DFT results

Formula	Space group	Case	Method	Remark	Result
In$_2$Sc$_4$CN	P-3m1	-	AM05	-	density of states within about 0.2 eV of the Fermi level 0.538 states/eV per atom
Sc2NiIn	P4/mmm	-	AM05	-	density of states within about 0.2 eV of the Fermi level 0.625 states/eV per atom; mean Fermi velocity 4.431 10⁵ m/s
VCrC	P3m1	on the lattice of HfCrC	hybrid DFT (HSE06)	-	density of states within about 0.2 eV of the Fermi level 0.694 states/eV per atom; mean Fermi velocity 3.166 10⁵ m/s
Sn$_2$AlIn	P4/mmm	-	hybrid DFT (HSE06)	doubtful: it relaxed to a cell whose proportions differ from the given one's by over 8%	density of states within about 0.2 eV of the Fermi level 0.506 states/eV per atom; mean Fermi velocity 10.06 10⁵ m/s